First-principles data

r2SCAN+rVV10 run on CaAg6Ge2 (P4/mmm), (111) surface plane (remark: perhaps lowered by a distortion) finished: surface energy per unit area = 1.1 J/m^2
r2SCAN+rVV10 run on InSbSe (Pnma), (001) surface plane finished: surface energy per unit area = 0.3 J/m^2
r2SCAN+rVV10 run on Nb5Te2 (I4/mmm), (001) surface plane finished: surface energy per unit area = 0.3 J/m^2
r2SCAN run on RbLiMoO4 (Cc), (11-3) surface finished: surface energy per unit area = 0.4 J/m^2
r2SCAN run on Ca2La2MgTi3O12 (P1), (100) surface plane finished: surface energy per unit area = 1.3 J/m^2
r2SCAN run on Sc2Ti2N3 (C2/m), (11-3) surface finished: surface energy per unit area = 1.5 J/m^2
r2SCAN run on Ba2Zn3In5 (Ibam), (321) surface finished: surface energy per unit area = 0.7 J/m^2
r2SCAN+rVV10 run on K2GeSe3 (P-1), (211) surface plane finished: surface energy per unit area = 0.2 J/m^2
r2SCAN+rVV10 run on ordered GaSb0.75As0.25 (P-43m), (310) surface plane finished: surface energy per unit area = 0.8 J/m^2
r2SCAN run on Hf7B6CN2 (Cmmm), (010) surface plane finished: surface energy per unit area = 1.7 J/m^2
r2SCAN run on MoBe (Pm-3m), (211) surface plane finished: surface energy per unit area = 1.3 J/m^2
r2SCAN run on La3ZnO (Cmcm), (001) surface plane finished: surface energy per unit area = 0.9 J/m^2
r2SCAN run on RbCu2VS4 (Ama2), (010) surface finished: surface energy per unit area = 0.1 J/m^2
r2SCAN+rVV10 run on Ho2FeAl3 (R-3m), (01-12) surface finished: surface energy per unit area = 1.7 J/m^2
r2SCAN run on Ba3Lu2O5Te (P4/mmm), (001) surface plane (remark: may be polar) finished: surface energy per unit area = 1.4 J/m^2
r2SCAN run on TlTeS (P1), (001) surface finished: surface energy per unit area = 0.1 J/m^2